Computed values

With hybrid DFT (HSE06), we obtain for rhombohedral ScBiS<sub>3</sub> (R3c) a net spin moment of 0.00 μ_B/atom.
With r2SCAN+D4, we obtain for rhombohedral Bi<sub>4</sub>Te<sub>2</sub>Se (R-3m) a net spin moment of 0.00 μ_B/atom.
Calculations on PrGaO3 (Pnma) with hybrid DFT (HSE06) (remark: 4f levels left out) yield a calculated bandgap energy of 5.60 eV.
With DFT (r2SCAN), we obtain for hexagonal BeCu<sub>3</sub>Mg<sub>2</sub> (P6<sub>3</sub>/mmc) a volume per atom of 13.3 Å^3/atom.
Calculations on the (100) surface of tetragonal Al<sub>2</sub>Zn<sub>5</sub>S<sub>8</sub> (I-4m2) with r2SCAN+rVV10 yield an ionization potential of 6.28 eV.
With DFT (r2SCAN), we obtain for triclinic TmSbO<sub>4</sub> (P-1) a shear modulus of 76 GPa and an E of 197 GPa.
Calculations on HfNbC2 (R-3m) with isotropic Eliashberg theory in r2SCAN yield a superconducting transition temperature from isotropic Eliashberg theory of 6.1 K.
Calculations on Ba3BiN (P63/mmc) with DFT (r2SCAN) yield a phononic thermal conductivity κ<sub>ph</sub> parallel to the crystallographic a axis at 300 K from the BTE at the r2SCAN level of 0.71 W/m·K, a κ<sub>lat</sub>,b (300 K, BTE, r2SCAN) of 0.71 W/m·K, a r2SCAN BTE lattice thermal conductivity along c at 300 K of 2.36 W/m·K, a Λ<sub>50</sub> at 300 K (phonon BTE, r2SCAN) of 6.7 nm, an isotopically pure average lattice thermal conductivity at 300 K (r2SCAN, BTE) of 1.26 W/m·K and a 4ph scattering rate Γ<sub>4ph</sub> normalised by the total rate for heat-carrying modes at 300 K (BTE with r2SCAN force constants) of 15.8 %.
Calculations on orthorhombic Ta<sub>2</sub>AsS<sub>10</sub> (P2<sub>1</sub>2<sub>1</sub>2) with r2SCAN+D4 yield a shear modulus of 10 GPa and an E of 25 GPa.
With hybrid DFT (HSE06), we obtain for Mg6GeO8 (Fm-3m) (temperature: 300) a lattice contribution to the thermal conductivity at 300 K, maximum over all directions (Boltzmann transport, HSE06) of 13.79 W/m·K, an average lattice thermal conductivity without isotope scattering at 300 K from the Boltzmann transport equation using HSE06 of 14.15 W/m·K, a τ<sub>4ph</sub>⁻¹/τ<sub>tot</sub>⁻¹ for heat-carrying phonons at T = 300 K (HSE06, Boltzmann equation) of 3.3 %, a phonon mean free path at 50% cumulative lattice thermal conductivity at 300 K (BTE, HSE06) of 49.2 nm, a HSE06 lattice thermal conductivity in the a direction at 300 K from the phonon BTE of 13.79 W/m·K and a BTE-calculated LTC along the b axis at 300 K using HSE06 of 13.79 W/m·K.
Calculations on the (10-1) surface of monoclinic PtPdSrAs<sub>2</sub> (P2<sub>1</sub>/c) with r2SCAN+rVV10 yield a surface energy of 0.92 J m-2.
Calculations on the (011) surface of orthorhombic GaZn<sub>3</sub>Li (Cmcm) with DFT (r2SCAN) yield a work function of 3.85 eV.